DFT results

HISS run on Pt2ZnSi2 in C2/m (remark: without LO-TO splitting) finished: highest zone-center phonon frequency = 465 cm⁻¹
DFT-PBEsol run on Ti2SiCrC4 in P3m1 (remark: without LO-TO splitting) finished: highest zone-center phonon frequency = 747 cm⁻¹